{"formula": "Si28B6P4O75 glass (a borophosphosilicate with Si, B and P in the atomic proportions 14:3:2)", "case": "reaction B-O + H2 → B-H + H-O of one molecule with one B-O bond, 3 typical bonds, averaged", "xc": "PBE0-D3(BJ) on r2SCAN+rVV10 geometries", "remark": "the same calculation in r2SCAN+rVV10 missed its lab check on reaction energies; the glass is a bond-switching model; at some sites the attacked bond doesn't fully break", "ΔrE relative to the infinitely separated molecule and glass, negative if exoergic [eV]": 0.80}
{"formula": "the reaction cyclo[CH2CH2CH2CH2CH2]* → cyclo[CH2CH2CH2CH2CH]* + H* on N-terminated ε-TaN(10-11)", "xc": "harmonic transition-state theory on r2SCAN+rVV10//rev-vdW-DF2", "remark": "the same calculation in rev-vdW-DF2 missed its lab check on barriers", "log10(kf/s⁻¹) at 200 °C": 10.2, "log10(kf/s⁻¹) at 300 °C": 10.5, "log10(kf/s⁻¹) at 400 °C": 10.7, "log10 of the reverse rate constant in s⁻¹ at 300 °C, per site at unit coverages": 0.7, "log10 of the fraction of gas-phase collisions with the surface that lead to reaction at 300 °C": 0.0}
{"formula": "Hf(N(CH3)2)(NH)/HfN(100) (Hf/N-terminated)", "xc": "rev-vdW-DF2", "remark": "the program warned about an electronic state", "net Bader charge of the adsorbate [e]": -0.60, "work function change upon adsorption at one adsorbate per 1.03 nm² [eV]": 0.08, "largest harmonic frequency of the adsorbed species [1/cm]": 3427}
{"formula": "SiOCH model surface of methylated a-SiO2 (2.8 Si-CH3/nm², 1.4 OH/nm²)", "case": "inhibitor layer of butyl(dimethylamino)dimethylsilane (bound by SiMe2(nBu)(NMe2) + H* → SiC6H15* + C2H7N), supercell area of 1.45 nm²", "xc": "rev-vdW-DF2//r2SCAN+rVV10", "remark": "r2SCAN+rVV10 missed its lab check on layers' densities and losses; another form might fill its gaps; one patch of a glass that a learned potential made; the slab may have a lower form", "incremental reaction energy per molecule from 0 to 0.7 molecules per nm² [eV]": -1.19, "incremental reaction energy per molecule from 0.7 to 1.4 molecules per nm² [eV]": 0.24}
{"formula": "MnP-type RhSb", "case": "r2SCAN-relaxed structure, b < a < c", "xc": "GGA-PBEsol", "G/A (ballistic) across (111) [×10¹⁵ S/m²]": 0.373}
{"formula": "a-InGaZnO4 (low density, 5.53 g/cc)", "case": "O atom (bonded to 1 In, 2 Ga and 1 Zn; 3.08 Å from the defect) at an O vacancy holding one H (charge +1; as H on metal; the missing O was bonded to 2 In, 1 Ga and 1 Zn; nearest metals Ga at 1.8 Å, In at 2.2 Å, In at 2.6 Å, Zn at 3.6 Å and Zn at 3.7 Å)", "xc": "HSE06 on r2SCAN geometries", "remark": "such values missed their lab check; a learned potential made the glass; includes a lasting rearrangement of the glass", "C_Q(¹⁷O) [MHz]": -3.33}
{"formula": "cubic TiC", "sg": "Fm-3m, no. 225", "case": "vacancy-assisted Pt migration, substituting for C, as a complex with a vacant C site", "xc": "PBEsol on r2SCAN geometries", "remark": "the same calculation in r2SCAN missed its lab check", "activation energy of diffusion at a fixed vacancy concentration [eV]": 2.40}
{"formula": "In-Ga-Zn oxide (amorphous, 1:2:1 metal atomic ratio)", "case": "O atom (bonded to 1 In and 2 Ga; 3.96 Å from the defect) at interstitial H (charge -1; as a hydroxyl; nearest metals In at 2.5 Å, In at 2.6 Å, In at 2.6 Å, Ga at 2.9 Å and In at 3.0 Å)", "xc": "r²SCAN", "remark": "not checked against measurements; a learned potential made the glass; it may ionize in a larger cell; metals trap two of the electrons, and in HSE06 such forms are almost never as stable as charge +1; includes a lasting rearrangement of the glass; without the cell's charged background, about 0.2 eV higher per unit of positive charge; with the core hole its sign may differ", "O 1s XPS binding energy shift (initial-state approximation) referenced to the mean of all O sites in the defect-free film [eV]": -0.46, "O 1s binding energy shift without final-state effects, relative to the same atom in the absence of the defect [eV]": -0.11}
{"formula": "orthorhombic (Pca2_1) Hf0.5Zr0.5O2(001) ferroelectric capacitor with Ti-terminated TiN(111) electrodes at zero bias", "case": "8 cation planes thick, ordered alloy, rock-salt TiN strained to fit the film, abrupt single-domain model, polarization counted from cubic fluorite, with 1 O added for each outermost cation at its top interface, polarized away from the top interface", "xc": "r2SCAN+rVV10", "remark": "not checked against measurements; the film became distorted at an interface", "out-of-plane zero-field polarization of the structure at the film center, relative to cubic fluorite [μC/cm2]": 43.8, "displacement field D in the middle of the film [μC/cm2]": 41.2, "through-thickness strain in the middle of the film relative to bulk strained to the same in-plane lattice [%]": 0.3, "bulk ⟨Δz⟩ (mean out-of-plane polar cation–anion offset) [Å]": 0.29}
{"formula": "In2O3 (Ia-3) at a substitutional Sb doping level of 1.9×10²¹/cm³ (6.25% of In positions)", "case": "neutral dopant in a periodic supercell, site coordinated by 6 O, undoped r2SCAN lattice parameters, without SOC", "xc": "TASK on r2SCAN geometries", "remark": "not checked against measurements; one dopant per cell can't show mixed charge states", "number of delocalized host-band carriers per dopant atom": 0.00}
{"formula": "formation of the neutral complex [Ni(C7H4O3)(H2O)4] from [Ni(H2O)6]²⁺ and C7H4O3²⁻ with release of 2 H2O in aqueous solution", "case": "ligand, in any protonation state: salicylate", "xc": "ωB97M-V/SMD//B3LYP-D4 with 12 explicit outer waters", "remark": "this method missed its lab check; the method's mean absolute error on like measurements is 1.8 log units", "log₁₀ K_bind (25 °C)": 10.5, "ΔrG° at 25 °C [kJ/mol]": -60.0}
{"formula": "AlN(0001) with 3/4 ML NH2 and 1/4 ML NH3 on the top-layer Al atoms", "case": "reaction N-H* + HfCp2Me2 → N-Hf(C5H5)2Me* + CH4 (HfCp2Me2 = bis(cyclopentadienyl)dimethylhafnium), 1.00 nm² surface unit cell, gas-phase pressure of 10 Pa", "xc": "transition-state theory on rev-vdW-DF2//r2SCAN+rVV10", "remark": "this method missed its lab check on sticking probabilities; a higher saddle may lie on the way; an approximate top, which may be no true saddle; the polar slab has an unscreened field; the saddle may be that of another motion; with estimated vibrations", "base-10 logarithm of the per-site net rate in s⁻¹ at 150 °C, assuming no competing reactions": -21.2, "base-10 logarithm of the per-site net rate in s⁻¹ at 250 °C, assuming no competing reactions": -17.5, "base-10 logarithm of the per-site net rate in s⁻¹ at 350 °C, assuming no competing reactions": -14.9, "base-10 logarithm of the per-site net rate in s⁻¹ at 450 °C, assuming no competing reactions": -13.0}